Calculated properties

ordered Ba0.5Ca0.5N2 (C2, No. 5), -2% biaxial strain in the (001) plane by HSE06 => calculated energy gap 0.00 eV